First-principles data

We ran HSE06 with spin-orbit coupling on α-BiB3O6 in C2 and found that its excess of the least direct gap over the band gap by HSE06 with spin-orbit coupling is 0.14 eV and its narrowing of HSE06's band gap by spin-orbit coupling is 0.48 eV. When LiTlHfSe3 in Cmcm is calculated with HSE06, the calculated band gap is 1.82 eV. We ran r2SCAN+rVV10 on rubidium potassium gold telluride (RbKAu₂Te₂) in #164 and found that its volume is 31.7 Å³ per atom. When KLiBe2As2 in P63/mmc is calculated with HSE06, the calculated least direct gap is 2.22 eV. We ran r2SCAN on BeBO₂F in #33 and found that its electronic permittivity by r2SCAN is 2.42. When Na₃PSe₄ in #114 is calculated with r2SCAN, the calculated band gap is 1.53 eV. When Cs₂ClF in #166 is calculated with r2SCAN+rVV10, the volume is 32.8 Å³ per atom. We ran r2SCAN+U on barium vanadium oxide (BaVO₃) in #194 and found that its largest atomic moment is 0.53 μB, its magnetisation is 0.00 T and its lead of parallel spins over the best other order is -76 meV per magnetic atom. When Cs2LiVCl6 in P-3m1 is calculated with r2SCAN+U+rVV10, the energy of formation is -2.02 eV per atom. We ran PBEsol+DMFT at 1200 K on MgAlCrO4 in Imma (double counting: following, kelvin: 1200) and found that its magnetic ions' share of the states at the poorer edge of the gap by DMFT, taken as 0 if there is no gap or a wide band sets it is 82 %. When osmium oxide (OsO₂) in #60 is calculated with r2SCAN, the density is 11.90 g/cm³, the energy above competing phases is 34 meV/atom, the cohesive energy is 5.61 eV/atom and the states at Fermi level is 0.37 per eV per atom. Measurements on OsO2 (P42/mnm) find a cohesive energy of 5.47 eV per atom (heats of formation). Measurements on OsO2 (phase not stated) find a density of 11.4 g/cm³ (tetragonal). When Mg2SnS4 in Pmn21 is calculated with r2SCAN, the net moment is 0.00 μB per atom.